Task: estimate the r²SCAN-L result for hcp silver [P6₃/mmc, #194].
Answer: electronic density of states near the Fermi level (within about 0.4 eV) 0.276 states/eV per atom

Task: estimate the DFT (r2SCAN) result for CoIr2PdSi4 [Pm].
Answer: electronic density of states near the Fermi level (within about 0.4 eV) 0.253 states/eV per atom

Task: estimate the DFT (r2SCAN) result for La₄MgAgPb₂ [P4/mmm, #123] (3 + 3 superlattice).
Answer: electronic density of states near the Fermi level (within about 0.4 eV) 0.829 states/eV per atom

Task: estimate the DFT (LDA) result for LaAg₂In₂ [I4/mmm, #139].
Answer: electronic density of states near the Fermi level (within about 0.4 eV) 0.633 states/eV per atom

Task: estimate the DFT (r2SCAN) result for A15 V₃Pt.
Answer: electronic density of states near the Fermi level (within about 0.4 eV) 1.155 states/eV per atom

Q: What does hybrid DFT (HSE06) give for V₁₀PtRh [Pmma, #51] (2 + 2 superlattice)?
A: The electronic density of states near the Fermi level (within about 0.4 eV) is 0.529 states/eV per atom.

Q: What does MS0 give for ZnCdSb2P2 [Pm] (2 + 2 superlattice)?
A: The electronic density of states near the Fermi level (within about 0.4 eV) is 0.323 states/eV per atom.

Task: estimate the MS2 result for ordered Cd₀.₅Hg₀.₅Te [P4/mmm, #123] (1 + 1 superlattice).
Answer: electronic density of states near the Fermi level (within about 0.4 eV) 0.441 states/eV per atom